Simulation summary

crystal, case, functional, remark, result
polar orthorhombic (Pca21) HfO2 with Sc on 6.25% of the cation sites and H on 3.12% of the anion sites, "stress-free, one quasi-random Hf30Sc2O62H2 cell", r²SCAN+rVV10, -, mean static relative permittivity at constant strain 20.6; clamped static relative permittivity along a (long axis) 18.4; clamped static relative permittivity along b 21.8; clamped static relative permittivity along the polar axis c 21.6
"gadolinium-doped Hf0.25Zr0.75O2 in the polar Pca2_1 phase, Gd on 6.25% of cation sites with compensating V_O on 1.56% of O sites", "unstressed, disorder represented by a single Zr23Hf7Gd2O63 quasirandom cell", r²SCAN, -, mean static relative permittivity at constant strain 25.1; clamped static relative permittivity along a (long axis) 21.4; clamped static relative permittivity along b 26.4; clamped static relative permittivity along the polar axis c 27.4
monoclinic (P21/c) ZrO2 with Sc on 12.5% of the cation sites and W on 6.25% of the cation sites, "stress-free, one quasi-random Zr26Sc4W2O64 cell", r²SCAN, -, "mean static relative permittivity at constant strain 21.1; lowest principal low-frequency permittivity at constant strain, electronic plus ionic 16.9; intermediate principal value of the clamped static dielectric tensor 22.0; largest principal static dielectric constant at fixed strain 24.3"
"Al/Mo co-substituted Pca2₁ HfO2 (Al on 6.25% of cation sites, Mo on 3.12% of cation sites)", "unstressed, disorder represented by a single Hf29Al2MoO64 quasirandom cell", HSE06, -, mean static relative permittivity at constant strain 23.7; clamped static relative permittivity along a (long axis) 18.8; clamped static relative permittivity along b 26.4; clamped static relative permittivity along the polar axis c 26.0
Ti-substituted Hf0.5Zr0.5O2 with the tetragonal P42/nmc structure and an Ti cation fraction of 12.5%, "Hf14Zr14Ti4O64 SQS supercell, one configuration, matched to the polar phase's (111) plane at +2% biaxial strain, own lowest-energy orientation", PBEsol, "the same calculation in r2SCAN+rVV10 missed its lab check; the tetragonal cell is distorted, and is tetragonal only on average; linear only in small fields", "mean static relative permittivity at constant strain 38.8; clamped out-of-plane static dielectric constant, with the fourfold axis tilted about 55° from the normal 36.4; lowest principal low-frequency permittivity at constant strain, electronic plus ionic 19.8; intermediate principal value of the clamped static dielectric tensor 47.1; largest principal static dielectric constant at fixed strain 49.5"
polar orthorhombic (Pca21) HfO2 with Ba on 3.12% of the cation sites and W on 3.12% of the cation sites, "stress-free, one quasi-random Hf30BaWO64 cell", PBEsol, -, mean static relative permittivity at constant strain 24.5; clamped static relative permittivity along a (long axis) 21.6; clamped static relative permittivity along b 27.4; clamped static relative permittivity along the polar axis c 24.5
perovskite BaZrO3 with 1 Zn for Zr and 2 La for Ba in 8 formula units, "lowest arrangement found, stress-free, space group P1, pseudocubic axes a ≤ b ≤ c, single domain at 0 K and fixed strain", PBEsol, "the same calculation in r2SCAN+rVV10 missed its lab check; the cell is polar, so this may be a frozen ferroelectric's response", isotropic average of the static dielectric tensor 44.4; static dielectric tensor component εaa 42.2; static permittivity in the b direction 46.4; static dielectric constant along c 44.6
C-doped rutile TiO2 (1 C replacing Ti in 16 formula units), "stress-free, space group Cm, the ideal rutile cell's axes a ≤ b, single domain at 0 K and fixed strain", LDA, "the same calculation in r2SCAN+rVV10 missed its lab check; functionals disagree over twofold along one direction; the cell is polar, so this may be a frozen ferroelectric's response; undoped rutile TiO2 comes out much too soft", isotropic average of the static dielectric tensor 121; static dielectric tensor component εaa 99.7; static permittivity in the b direction 102; static dielectric constant along c 161
gadolinium and fluorine co-doped monoclinic HfO2 (P21/c) with cation-site and anion-site dopant fractions of 12.5% and 6.25% respectively, "unstressed, disorder represented by a single Hf28Gd4O60F4 quasirandom cell", r²SCAN+rVV10, -, "mean static relative permittivity at constant strain 16.8; lowest principal low-frequency permittivity at constant strain, electronic plus ionic 14.3; intermediate principal value of the clamped static dielectric tensor 17.6; largest principal static dielectric constant at fixed strain 18.4"
"Sr/W co-substituted Pca2₁ HfO2 (Sr on 3.12% of cation sites, W on 3.12% of cation sites)", "unstressed, disorder represented by a single Hf30SrWO64 quasirandom cell", HSE06, -, mean static relative permittivity at constant strain 22.3; clamped static relative permittivity along a (long axis) 19.3; clamped static relative permittivity along b 24.2; clamped static relative permittivity along the polar axis c 23.5
rock-salt MgO with 1 Hf on Mg sites and 1 Mg vacancy in a 16-formula-unit supercell, "lowest-energy configuration located, stress-free, space-group symmetry I4/mmm, apc ≤ bpc ≤ cpc, clamped single domain at 0 K", r²SCAN+rVV10 with PBEsol's Born charges and ε∞, "this method missed its lab check; r2SCAN+rVV10 misses the rise in permittivity seen in real (Be,Mg)O films", isotropic average of the static dielectric tensor 10.9; static dielectric tensor component εaa 10.8; static permittivity in the b direction 10.8; static dielectric constant along c 11.3
polar orthorhombic (Pca21) ZrO2 with Se on 3.12% of the anion sites, "stress-free, Zr32O62Se2 cell", r²SCAN+rVV10, -, mean static relative permittivity at constant strain 27.9; clamped static relative permittivity along a (long axis) 23.5; clamped static relative permittivity along b 27.8; clamped static relative permittivity along the polar axis c 32.5